Calculated properties

Task: estimate the r²SCAN result for Ca₃SbH₉B₂ (space group No. 4).
Answer: energy of formation -0.6 eV per atom

Q: What does r2SCAN+rVV10 give for LiSrN (space group P63/mmc)?
A: The density is 4.19 g/cm³ and the cohesive energy is 3.35 eV/atom.